First-principles data

formula & space group & system & method & remark & result & observed \\
\hline
orthorhombic CdHgTe$_3$Zn & Imm2, #44 & - & GGA-PBE & - & lattice constant a 4.578 Å; lattice constant b 4.584 Å; lattice constant c 19.50 Å; density 6.178 g/cm³; mean distance to the nearest neighbour 2.783 Å; shortest distance between two atoms 2.710 Å & - \\
triclinic HfN$_7$Ti$_6$ & P$\bar{1}$, #2 & neutral Hf antisite on the Ti site (Hf$_{Ti}$) (site 2 of 3), 28-site supercell & r²SCAN & - & density of states within about 0.4 eV of the Fermi level 0.387 states/eV per atom & - \\
orthorhombic ordered Zr$_{0.5}$Ti$_{0.5}$Si & Pmn2$_1$, #31 & Zr-site Hf (Hf$_{Zr}$), 12.5% Hf doping & GGA-PBE & - & lattice constant a 3.724 Å; lattice constant b 6.765 Å; lattice constant c 5.180 Å; mean distance from the doped site to its 7 nearest neighbours 2.769 Å; change in volume per atom -0.237 % & - \\
rhombohedral CN$_3$Ti$_4$ & R$\bar{3}$m, #166 & - & r²SCAN & - & density of states within about 0.4 eV of the Fermi level 0.363 states/eV per atom & - \\
orthorhombic ordered Ge$_{0.5}$Si$_{0.5}$O$_2$ & C222$_1$, #20 & neutral interstitial Si (Si$_{i}$), 24-site supercell & DFT-LDA & - & calculated widest gap near the Fermi level 2.420 eV; calculated gap between filled and empty levels 2.420 eV & - \\
hexagonal La$_2$Mg$_{17}$ & P6$_3$/mmc, #194 & neutral La vacancy defect (Vac$_{La}$) (18-fold site), 38-site supercell & PW91 & - & density of states within about 0.4 eV of the Fermi level 0.460 states/eV per atom & - \\
periclase (MgO) & - & (110) slab, 6.0 Å thick layer & GGA-PBE & - & surface energy 2.08 J/m² & MgO (Fm-3m): mean surface energy = 1.04 J/m² (powder, heat of solution) \\
As4S3Se3 & Cm & - & PBE+D3(BJ) & doubtful & hole mass (harmonic mean over directions) 0.677 m_e & - \\
cubic Be$_4$CdCu & F$\bar{4}$3m, #216 & neutral Cu vacancy defect (Vac$_{Cu}$), 24-site supercell & GGA-PBEsol & doubtful & density of states within about 0.4 eV of the Fermi level 0.149 states/eV per atom & - \\
monoclinic Hf$_3$S$_5$Se$_3$W & Pm, #6 & - & PBE+D3(BJ) & - & volume 21.3 Å³ per atom & - \\
cubic CoSe$_2$ & Pa$\bar{3}$, #205 & Se-site Cl (Cl$_{Se}$), 12.5% Cl doping & r²SCAN & - & density of states within about 0.4 eV of the Fermi level 0.387 states/eV per atom; spin polarisation near the Fermi level 57.93 %; net spin moment of the cell 3.153 μB; largest spin moment on one atom 0.993 μB & - \\
orthorhombic NbTi & Cmmm, #65 & (100) slab, 6.4 Å thick layer & GGA-PBE & doubtful: it includes the strain energy of another functional's geometry & surface energy 1.96 J/m² & - \\